Simulation summary

HSEsol gives B2 ScAu (110) (4.7 Å slab) (remark: doubtful: it includes the strain energy of another functional's geometry) an E_surf of 1.3 J m⁻².